* Sr2TiO3F2 [P4/nmm], (100) surface, 3.8 Å film: BEEF-vdW electron affinity 2.53 eV
* Hg2 Mg1 S1 Se2 [P1]: N12 (remark: doubtful: the gap is so narrow that the bands may be inverted) hole mass (harmonic mean over directions) 0.122 m_e
* In1 Pt7 [Fm-3m], Ga substitutional on In (GaIn), site fraction 1/8: SG4 density of states within about 0.4 eV of the Fermi level 1.146 states/eV per atom
* Cu1 Gd1 In1 [P-62m]: DFT-PBEsol volume 20.7 Å³/atom
* In1 S4 Sb1 [P2/m]: r²SCAN-L mean electron mass 0.57 m_e
* Al3 Hf1 Ni4 [R-3m], neutral Ni on the Hf site (NiHf), supercell size: 32 atoms: optB88-vdW density of states within about 0.4 eV of the Fermi level 0.529 states/eV per atom
* (11-20)-oriented N2 Te1 Zr2 surface [P63/mmc], 3.7 Å thin film: DFT-PBEsol ionization energy 5.45 eV
* Ni2 Sb1 Sn2 [P-1], As substitutional on Sb (AsSb), site fraction 1/6: DFT-HSE06 density of states within about 0.4 eV of the Fermi level 0.336 states/eV per atom